Ca2Cu4Te3Se [Cm, No. 8], at 1.5 gigapascals; r2SCAN; calculated bandgap energy: 1.1 eV
B4P2AsSb [P3m1, No. 156]; HSE06; average volume per atom: 14 Å3/atom
La2ZnAl3 [R-3m]; PBEsol; N(E) within ~0.2 eV of EF: 0.480 states/eV per atom; Hill shear modulus: 42.92 GPa; VRH Young's modulus: 107.0 GPa; c11: 131.3 GPa; c12: 34.92 GPa; c13: 44.71 GPa
AgCuGa2O4 [P-6m2, No. 187], -1.2% isotropic strain within the (0001) plane; r²SCANh; calculated minimum direct band gap: 2.606 eV
AgIn2PSe2 [I-4m2], -0.5% biaxial strain in the (001) plane; HSE06; lowest optical-branch frequency at the BZ center (negative for an imaginary mode): 35.35 1/cm
B2ClBr5 [Pm], at 2 GPa; r²SCAN+D3(BJ); average volume per atom: 25 Å3/atom
KMoCl6 [R-3, No. 148]; PBEsol; magnetic moment: 0.1 Bohr magnetons per atom
antifluorite magnesium silicide; TASK; calculated bandgap energy: 0.8 eV; vs measured: band gap 0.77 eV (antifluorite, 0 K)
PdCo8 [I4/mmm, No. 139]; PBEsol+SOC; magnetic moment: 1.5 Bohr magnetons per atom
Mn2FeSi [F-43m, No. 216]; HSE06 (remark: not the ground state); magnetic moment: 2.7 Bohr magnetons per atom
RbMgAs [P4/nmm, No. 129]; PET-OMat-S (machine-learned potential); heat of formation: -0.6 eV per atom
Sr2Ca4TeSe4S [C2, No. 5]; PET-MAD-S 1.6 (machine-learned potential); bulk modulus K: 48 GPa